Simulation summary

Crystal	Space group	System	Method	Conduction-band effective mass [m₀]
GeSi3	Cm	+1.5% uniaxial strain along [100]	GGA-PBEsol	0.27